* Ag2SbS3 in Imm2: PBEsol lowest ω_opt(Γ) (< 0 if imaginary) 34.16 cm^-1
* ordered Cd0.2Hg0.8Te in Imm2: PBEsol lowest ω_opt(Γ) (< 0 if imaginary) 20.13 cm^-1
* CaZrP2 in R3m: PBEsol lowest ω_opt(Γ) (< 0 if imaginary) 137.2 cm^-1
* ZnSnO3 in Pnc2: MACE-MPA-0+D3(BJ) (machine-learned potential) lowest ω_opt(Γ) (< 0 if imaginary) 93.52 cm^-1
* Nb2MoNi in P4/mmm: MACE-MPA-0 (machine-learned potential) lowest ω_opt(Γ) (< 0 if imaginary) 97.36 cm^-1
* Ti3TaMo8 in Immm: PBEsol lowest ω_opt(Γ) (< 0 if imaginary) 132.2 cm^-1
* Hf4CuZn in P4/mmm: PBEsol lowest ω_opt(Γ) (< 0 if imaginary) 59.23 cm^-1
* Sc3Ru3BP2 in P-62m: SevenNet-0 (machine-learned potential) lowest ω_opt(Γ) (< 0 if imaginary) 106.5 cm^-1
* MgSbSe2Br in C2/m: SevenNet-0 (machine-learned potential) lowest ω_opt(Γ) (< 0 if imaginary) 27.33 cm^-1
* Ag5Se4 in I4/m: PBEsol lowest ω_opt(Γ) (< 0 if imaginary) 27.79 cm^-1
* Ru2NiCu5 in P3m1: r²SCAN lowest ω_opt(Γ) (< 0 if imaginary) 43.04 cm^-1
* TaPt8 in I4/mmm: PBEsol lowest ω_opt(Γ) (< 0 if imaginary) 91.54 cm^-1
* Cr4Fe in C2/m: r²SCAN (remark: doubtful) lowest ω_opt(Γ) (< 0 if imaginary) 175.2 cm^-1
* Pt3In2Sb in Cmcm: PBEsol lowest ω_opt(Γ) (< 0 if imaginary) 64.51 cm^-1
* InGa4P4Sb in Imm2: PET-OMat-S+D3(BJ) (machine-learned potential) lowest ω_opt(Γ) (< 0 if imaginary) 47.82 cm^-1
* Mg3Au2In in Pmc21: PBEsol lowest ω_opt(Γ) (< 0 if imaginary) 40.67 cm^-1
* La5Ag4Sn in P4/mmm: PBEsol lowest ω_opt(Γ) (< 0 if imaginary) 28.21 cm^-1
* ordered AlAs0.5Sb0.5 in Pmc21: PBEsol lowest ω_opt(Γ) (< 0 if imaginary) 48.72 cm^-1
* Hf2ZrC2N in P3m1: PBEsol lowest ω_opt(Γ) (< 0 if imaginary) 114.9 cm^-1
* CsAgTeCl6 in P312: SevenNet-l3i5 (machine-learned potential) lowest ω_opt(Γ) (< 0 if imaginary) 22.77 cm^-1
* Hf2TaNbO8 in Cmm2: PBEsol lowest ω_opt(Γ) (< 0 if imaginary) -94.89 cm^-1
* Ba2SbSnP in P21/m: PBEsol (remark: doubtful: it relaxed to a cell whose proportions differ from the given one's by over 8%) lowest ω_opt(Γ) (< 0 if imaginary) 33.64 cm^-1
* TiTa4Nb5 in P4/mmm: PET-OMat-S (machine-learned potential) lowest ω_opt(Γ) (< 0 if imaginary) 19.78 cm^-1
* Hf10Ga6N in P-31m: MACE-MPA-0 (machine-learned potential) lowest ω_opt(Γ) (< 0 if imaginary) 31.83 cm^-1